{"formula": "CoNi3CuAl5", "sg": "#99", "case": "neutral Va_Ni defect (site 2 of 3), 40-atom cell", "xc": "DFT (PBEsol)", "density of states N(E) averaged over approximately E_F ± 0.4 eV [states/eV per atom]": 0.417, "near-E_F spin polarization [%]": 2.91, "net μ_spin per cell [μB]": 1.142, "highest spin magnetic moment among all atomic sites [μB]": 0.345}
{"formula": "Zr3Pd2Zn7", "sg": "C2/m", "case": "neutral Pd vacancy, 36-atom cell", "xc": "r²SCAN-L", "density of states N(E) averaged over approximately E_F ± 0.4 eV [states/eV per atom]": 0.801}
{"formula": "Sc2IrCu", "sg": "Fm-3m", "xc": "vdW-DF3-opt2", "density of states N(E) averaged over approximately E_F ± 0.4 eV [states/eV per atom]": 0.613}
{"formula": "ordered LaIn0.2Al0.8", "sg": "#123", "xc": "HSE06 hybrid DFT", "density of states N(E) averaged over approximately E_F ± 0.4 eV [states/eV per atom]": 0.323}
{"formula": "KTlTe5", "sg": "#8", "case": "neutral Va_K defect, 28-atom cell", "xc": "r2SCAN meta-GGA", "density of states N(E) averaged over approximately E_F ± 0.4 eV [states/eV per atom]": 0.368}
{"formula": "La3Y2ScTe6", "sg": "#12", "case": "neutral Te_Y defect, 36-atom cell", "xc": "DFT (PBEsol)", "density of states N(E) averaged over approximately E_F ± 0.4 eV [states/eV per atom]": 0.595}
{"formula": "Mn4FeRu3Ni4Ga4", "sg": "#215", "xc": "r2SCAN meta-GGA", "density of states N(E) averaged over approximately E_F ± 0.4 eV [states/eV per atom]": 0.515, "near-E_F spin polarization [%]": 62.17, "highest spin magnetic moment among all atomic sites [μB]": 3.430, "orbital contribution to the magnetic moment of the most magnetic element [μB]": 0.026, "MnRuNiGa–MnFeNiGa mixing energy (F-43m endmembers as reference) [meV/atom]": -1.642}
{"formula": "Ag12InSn3", "sg": "#123", "case": "neutral Va_Sn defect (site 1 of 2), 32-atom cell", "xc": "HSEsol", "remark": "doubtful", "density of states N(E) averaged over approximately E_F ± 0.4 eV [states/eV per atom]": 0.286}
{"formula": "La2Cu2O5", "sg": "Pbam", "case": "Y substituting for La, 1 in 8", "xc": "DFT (PBEsol)", "density of states N(E) averaged over approximately E_F ± 0.4 eV [states/eV per atom]": 0.252}
{"formula": "HfTiVTa2C5", "sg": "Pm", "xc": "DFT (PBEsol)", "density of states N(E) averaged over approximately E_F ± 0.4 eV [states/eV per atom]": 0.326, "Ti2VTa2C5–Hf2VTa2C5 mixing energy (R3m endmembers as reference) [meV/atom]": 12.47}
{"formula": "TiTaC2", "sg": "I41/amd", "case": "O substituting for C, 1 in 16", "xc": "HSE06 hybrid DFT", "density of states N(E) averaged over approximately E_F ± 0.4 eV [states/eV per atom]": 0.214}
{"formula": "ordered IrPt3Ge0.5Si3.5", "sg": "#6", "case": "neutral Pt_i defect, 32-atom cell", "xc": "optB86b-vdW", "density of states N(E) averaged over approximately E_F ± 0.4 eV [states/eV per atom]": 0.212}
{"formula": "MnFe5Ni6", "sg": "P4/mmm", "case": "Pt substituting for Ni (site 2 of 3), 16.7% Pt", "xc": "SOGGA", "density of states N(E) averaged over approximately E_F ± 0.4 eV [states/eV per atom]": 0.924, "near-E_F spin polarization [%]": -17.20, "net μ_spin per cell [μB]": 18.12, "highest spin magnetic moment among all atomic sites [μB]": 2.638}
{"formula": "Ba2GaSn6", "sg": "#225", "case": "Si_Ga defect, 1 in 4", "xc": "vdW-DF-cx", "density of states N(E) averaged over approximately E_F ± 0.4 eV [states/eV per atom]": 0.528}
{"formula": "ZrPt2Se3Te3", "sg": "Cm", "xc": "r²SCAN+D3(BJ)", "density of states N(E) averaged over approximately E_F ± 0.4 eV [states/eV per atom]": 0.251}
{"formula": "Cs2WClBr5", "sg": "#107", "case": "Na_Cs defect, 1 in 8", "xc": "r2SCAN meta-GGA", "density of states N(E) averaged over approximately E_F ± 0.4 eV [states/eV per atom]": 0.847}